Calculated properties

B2GP-PLYP-D3(BJ)//ωB97X-D3(BJ) run on the gas-phase ion-pair formation e⁻ + SiCl3(SH) → SiCl2(SH)⁺ + Cl⁻ + e⁻ (remark: not checked against measurements) finished: thermodynamic energy threshold E_thr at 0 K = 8.40 eV
CCSD(T)//ωB97X-D3(BJ) run on Cl⁻ formation from gaseous TaCl2Br2 by electron-induced ion-pair dissociation, leaving TaClBr2⁺ (remark: not checked against measurements) finished: thermodynamic energy threshold E_thr at 0 K = 8.19 eV
ωB97M-V//ωB97X-D3(BJ) run on F-atom loss on electron ionization of gaseous C2F2 (products: C2F⁺ + F + 2 e⁻), parent molecule: difluoroacetylene finished: thermodynamic energy threshold E_thr at 0 K = 16.37 eV
r2SCAN-D4//ωB97X-D3(BJ) run on gas-phase dissociative electron attachment e⁻ + InMe(dmp) → In(dmp) + CH3⁻, dmp: 3-dimethylaminopropyl (remark: not checked against measurements) finished: thermodynamic energy threshold E_thr at 0 K = 1.34 eV
PBE0-D3(BJ)//ωB97X-D3(BJ) run on H-atom loss on electron ionization of gaseous SiHBr3 (products: SiBr3⁺ + H + 2 e⁻) (remark: not checked against measurements) finished: thermodynamic energy threshold E_thr at 0 K = 11.20 eV
B2GP-PLYP-D3(BJ)//ωB97X-D3(BJ) run on gas-phase dissociative electron attachment e⁻ + TiMeCl2 → TiMeCl⁻ + Cl (remark: not checked against measurements; a ground state's spin is unsure; spin-contaminated) finished: thermodynamic energy threshold E_thr at 0 K = 4.06 eV
r2SCAN-D4//ωB97X-D3(BJ) run on reaction Ir(SiH3)(CO)(g) + e⁻ → Ir(CO)(g) + SiH3⁻(g) (remark: not checked against measurements; includes a large, rough spin-orbit shift) finished: thermodynamic energy threshold E_thr at 0 K = 1.58 eV
r2SCAN-D4//ωB97X-D3(BJ) run on gas-phase DI process e⁻ + Ir(C2H4)(CO) → 2e⁻ + Ir(CO)⁺ + C2H4 (remark: not checked against measurements) finished: thermodynamic energy threshold E_thr at 0 K = 10.51 eV
ωB97M-V//ωB97X-D3(BJ) run on gas-phase dissociative electron attachment e⁻ + ZnEt(NMe2) → Zn(NMe2) + C2H5⁻ (remark: not checked against measurements) finished: thermodynamic energy threshold E_thr at 0 K = 3.23 eV
PBE0-D3(BJ)//ωB97X-D3(BJ) run on the gas-phase dissociative ionization e⁻ + GaMe(hfac) → GaMe + hfac⁺ (rearranged) + 2 e⁻, hfac: hexafluoroacetylacetonato (remark: not checked against measurements) finished: thermodynamic energy threshold E_thr at 0 K = 13.44 eV
B2GP-PLYP-D3(BJ)//ωB97X-D3(BJ) run on gas-phase dissociative electron attachment e⁻ + Ir(C5Me5)(C2H4)2 → Ir(C2H4)2 + C5Me5⁻ (remark: not checked against measurements) finished: thermodynamic energy threshold E_thr at 0 K = 2.98 eV
B2GP-PLYP-D3(BJ)//ωB97X-D3(BJ) run on ionizing electron–RuH2(PF3)4 collision yielding a rearranged RuH2(PF3)3 cation, neutral PF3 and 2 free electrons in the gas phase (remark: not checked against measurements) finished: thermodynamic energy threshold E_thr at 0 K = 10.29 eV